Computed values

* orthorhombic CuGeO$_{3}$: r2SCAN+rVV10 conduction-band effective mass 3.70 m_e
* Ba$_{2}$Cr$_{2}$CsF$_{11}$ (I4/mmm, #139): r2SCAN+U conduction-band effective mass 5.40 m_e
* C$_{13}$H$_{22}$O$_{3}$ (P2$_{1}$, #4): r2SCAN+rVV10 conduction-band effective mass 44.00 m_e
* AtCaHO (C2/m, #12): DFT (r2SCAN) conduction-band effective mass 0.27 m_e
* K2Ca2PoO6 (C2/m): DFT (r2SCAN) conduction-band effective mass 0.90 m_e
* AgRuF5 (C2/c): DFT (r2SCAN) conduction-band effective mass 41.00 m_e
* Cr$_{2}$N$_{7}$Sr$_{5}$ (P-1, #2): DFT (r2SCAN) conduction-band effective mass 2.30 m_e
* AcFI$_{2}$ (R3m, #160): r2SCAN+rVV10 conduction-band effective mass 0.78 m_e
* Rb3SiH7 (P4/mbm): DFT (r2SCAN) conduction-band effective mass 0.71 m_e
* Al$_{2}$BaBr$_{8}$ (P2/c, #13): r2SCAN+rVV10 conduction-band effective mass 0.49 m_e
* TeZn: r2SCAN+rVV10 conduction-band effective mass 0.12 m_e; vs measured: electron mass 0.124 m_e (conduction band edge)
* CaCl$_{6}$CrTl (P-31c, #163): r2SCAN+U+rVV10 conduction-band effective mass 4.90 m_e
* cotunnite-type CaH$_{2}$ (Pnma, #62): DFT (r2SCAN) conduction-band effective mass 0.78 m_e
* C14H8N4S2 (P21/c): r2SCAN+rVV10 conduction-band effective mass 2.20 m_e
* Na$_{3}$S$_{4}$Ta (Fdd2, #43): DFT (r2SCAN) conduction-band effective mass 1.60 m_e
* CaGeS$_{2}$ (P2$_{1}$/m, #11): r2SCAN+rVV10 conduction-band effective mass 0.63 m_e
* Br$_{6}$SbTl$_{3}$ (P4$_{2}$/m, #84): r2SCAN+rVV10 conduction-band effective mass 0.60 m_e
* O$_{3}$PtSr (P6$_{3}$mc, #186): DFT (r2SCAN) conduction-band effective mass 2.70 m_e
* PbGe(PO4)2 (C2/c): DFT (r2SCAN) conduction-band effective mass 0.58 m_e
* As$_{2}$K$_{6}$Pd (R-3m, #166): r2SCAN+rVV10 conduction-band effective mass 0.25 m_e
* Fe$_{2}$Li$_{2}$Mo$_{3}$O$_{12}$ (Pbcn, #60): r2SCAN+U conduction-band effective mass 11.00 m_e
* Li6Zr6HCl18 (P1): DFT (r2SCAN) conduction-band effective mass 24.00 m_e
* B$_{2}$BaCrO$_{6}$ (P-1, #2): r2SCAN+U conduction-band effective mass 1.20 m_e
* Cs$_{3}$Pr$_{2}$Se$_{6}$Sm (C2/m, #12): r2SCAN+rVV10 conduction-band effective mass 0.49 m_e
* Cu$_{2}$InS$_{4}$V (Ama2, #40): DFT (r2SCAN) conduction-band effective mass 3.90 m_e
* BaBr$_{4}$ (P-1, #2): r2SCAN+rVV10 conduction-band effective mass 2.60 m_e
* K$_{2}$LiTe$_{2}$ (C2/m, #12): r2SCAN+rVV10 conduction-band effective mass 0.53 m_e
* CdCuO$_{6}$Se$_{2}$ (P2$_{1}$/c, #14): DFT (r2SCAN) conduction-band effective mass 50.00 m_e
* Ba$_{2}$Li$_{4}$P$_{4}$Sr (Immm, #71): DFT (r2SCAN) conduction-band effective mass 0.55 m_e
* LuMnRbSe$_{3}$ (Cmcm, #63): r2SCAN+rVV10 conduction-band effective mass 2.70 m_e
* AlCdCl$_{4}$ (P-1, #2): r2SCAN+rVV10 conduction-band effective mass 0.85 m_e
* K2NiFe(CN)6 (Fm-3m): DFT (r2SCAN) conduction-band effective mass 4.30 m_e